1. amorphous organosilicate dielectric (SiCOH) averaging 0.67 methyl groups per silicon atom (simulated as Si27C18O45H54), one H2O molecule, at one cell's lowest site, centred 2.92 Å from the nearest atom of the undisturbed glass, closest contact H to O 2.07 Å: PBE0-D3(BJ) on r2SCAN+rVV10 geometries (remark: not checked against measurements; the glass is a bond-switching model) E(host + dissolved gas) − E(host) − E(free gas) -0.39 eV
2. Au_i in amorphous Ru50Ta50, relaxed from the largest voids, mean over sites: r2SCAN (remark: not checked against measurements; a learned potential made the glass) dissolution energy relative to bulk Au 0.57 eV, transition-state solution energy for the easiest hop, relative to bulk gold 2.01 eV
3. TiSi2 (Fddd, orthorhombic), Au-for-Si substitution: PBEsol on r2SCAN geometries (remark: not checked against measurements) heat of solution of gold (references: bulk Au and bulk Si) 1.83 eV
4. La_i in amorphous LaAlO3, charge +3, Fermi level at mid-gap, mean over cells' lowest sites: r2SCAN+rVV10 on r2SCAN geometries (remark: not checked against measurements; a learned potential made the glass) dissolution energy relative to bulk La -4.40 eV, solution energy relative to a free La atom -8.62 eV
5. RuAl (Pm-3m), C trapped at a vacancy of Ru, C next to 2 Al and 3 Ru, including the vacancy's formation, C taken from diamond, removed Ru referred to the pure element: r2SCAN (remark: not checked against measurements; a site further from the vacancy may bind it more) E_sol (no ZPE) 2.95 eV
6. amorphous SiBCN with 8% H and one added Mo atom, charge +1, Fermi level at mid-gap, mean over cells' lowest sites: PBEsol on r2SCAN geometries (remark: not checked against measurements; the glass is a bond-switching model; the guest binds to a flaw of the glass in some cells; the glass settled further in some cells; this method may prefer other sites) dissolution energy relative to bulk Mo 1.23 eV, solution energy relative to a free Mo atom -5.89 eV
7. Ir_i in amorphous Si3N4, charge +1, Fermi level at mid-gap, mean over cells' lowest sites: r2SCAN+rVV10 on r2SCAN geometries (remark: not checked against measurements; a learned potential made the glass; the guest binds to a flaw of the glass in some cells) dissolution energy relative to bulk Ir 2.79 eV, solution energy relative to a free Ir atom -4.79 eV
8. TiN (Fm-3m), F trapped at a vacancy of Ti, F next to 3 Ti and 4 N, including the vacancy's formation, F taken from F2 gas, removed Ti referred to the pure element: RPBE on rescaled r2SCAN geometries (remark: not checked against measurements) E_sol (no ZPE) 3.75 eV, ΔE_sol (with r2SCAN ZPE correction) 3.80 eV
9. Ni (Fm-3m, cubic), interstitial O atom, ferromagnetic, most stable site, O next to 6 Ni, O taken from O2 gas: r2SCAN on rescaled RPBE geometries (remark: the same calculation in RPBE missed its lab check on heats of solution; this functional tends to overestimate metals' moments) E_sol (no ZPE) 0.65 eV, heat of solution with the ZPE correction calculated in RPBE 0.68 eV
10. Ni3Al (Pm-3m), B trapped at a vacancy of Ni, B next to 5 Ni, including the vacancy's formation, B taken from B2H6 with release of H2, removed Ni referred to the pure element: RPBE on rescaled r2SCAN geometries (remark: not checked against measurements; run without spin, though r2SCAN would give the crystal moments) E_sol (no ZPE) 0.52 eV, ΔE_sol (with r2SCAN ZPE correction) 0.19 eV
11. HfN (Fm-3m), Zn on Hf's site, rich limits set by the pure elements or spontaneous vacancies, ignoring other compounds: r2SCAN (remark: not checked against measurements) Zn impurity formation energy in the Hf-rich limit, referenced to bulk Zn 2.74 eV, Zn impurity formation energy in the N-rich limit, referenced to bulk Zn 1.85 eV
12. Ta2N (P-31m, trigonal), Au-for-N substitution, the lowest of the inequivalent sites, rich limits set by the pure elements or spontaneous vacancies, ignoring other compounds: r2SCAN (remark: not checked against measurements) Au impurity formation energy in the Ta-rich limit, referenced to bulk Au 5.78 eV, Au impurity formation energy in the N-rich limit, referenced to bulk Au 8.87 eV
13. Ni_i in a-SiN:H ([H] = 20 at.%), charge +1, Fermi level at mid-gap, mean over cells' lowest sites: HSE06 on r2SCAN geometries (remark: not checked against measurements; the glass is a bond-switching model) solution energy relative to a free Ni atom -2.59 eV
14. Y_i in a-SiN:H ([H] = 20 at.%), charge +1, Fermi level at mid-gap, mean over cells' lowest sites: HSE06 on r2SCAN geometries (remark: not checked against measurements; the glass is a bond-switching model) solution energy relative to a free Y atom -6.13 eV
15. vitreous Nb2O5, one H2 molecule, at one cell's lowest site, centred 2.59 Å from the nearest atom of the undisturbed glass, closest contact H to O 2.38 Å: PBE0-D3(BJ) on r2SCAN+rVV10 geometries (remark: not checked against measurements; a learned potential made the glass) E(host + dissolved gas) − E(host) − E(free gas) -0.08 eV
16. Ti2N (P42/mnm), Pt on Ti's site: optB86b-vdW on r2SCAN geometries (remark: not checked against measurements) heat of solution of platinum (references: bulk Pt and bulk Ti) 2.75 eV